Within r2SCAN ΔSCF, a missing O atom complexed with a Mg-for-Al substitution in α-Al2O3 (space group R-3c, #167) (charge -1, atom: O with 3 Al at 1.81 to 1.92 Å and 1 Mg at 1.96 Å, 2.0 Å from the defect) (remark: such values missed their lab check) is found to have a core-level O 1s binding-energy shift (relative to the perfect crystal) of -0.94 eV, an initial-state part of the O 1s shift (relative to the perfect crystal) of -0.99 eV and a final-state (screening) part of the O 1s shift (relative to the perfect crystal) of 0.05 eV. Within r2SCAN with semicore states, an O atom (bonded to 1 In and 3 Zn at 1.93 to 2.16 Å) in InGaZnO4 (amorphous) (defect-free quenched configuration #5) (remark: such values missed their lab check; a learned potential made the glass) is found to have a quadrupole coupling C_Q of ¹⁷O of 1.62 MHz. Within r2SCAN, interstitial H complexed with a missing Si atom in low quartz (SiO2) (charge state -1) (remark: such values missed their lab check) is found to have an initial-state O 1s binding-energy shift from the perfect crystal (one atom 1.3 Å from the defect's centre) of -2.25 eV, an initial-state O 1s binding-energy shift from the perfect crystal (one atom 1.4 Å from the defect's centre) of -3.35 eV, an initial-state O 1s binding-energy shift from the perfect crystal (one atom 2.2 Å from the defect's centre, the lower in value of 2 sorts there) of 0.74 eV, an initial-state O 1s binding-energy shift from the perfect crystal (one atom 2.2 Å from the defect's centre, the higher in value of 2 sorts there) of 0.80 eV, an initial-state O 1s binding-energy shift from the perfect crystal (one atom 3.3 Å from the defect's centre) of -0.58 eV and an initial-state O 1s binding-energy shift from the perfect crystal (one atom 3.4 Å from the defect's centre, the 3rd highest in value of 3 sorts there) of -1.00 eV. Within transition-state theory on r2SCAN+rVV10, the reaction O-Hf(NEtMe)3* + H2O → O-Hf(NEtMe)2(OH)* + HNEtMe (co-reactant's ligand exchange; following O-H* + Hf(NEtMe)4 → O-Hf(NEtMe)3* + HNEtMe; the grafted Hf is bonded to two O and one OH of the surface) on monoclinic HfO2(001) with a bridging hydroxyl coverage of 7.6 OH/nm² (1.06 nm² supercell) (remark: this method missed its lab check on barriers; a higher saddle may lie on the way; the barrier may be largely the molecule's release from another site) is found to have a log10 of the rate constant of crossing the barrier in s⁻¹ (from the adsorbed state, 400 °C) of 6.6.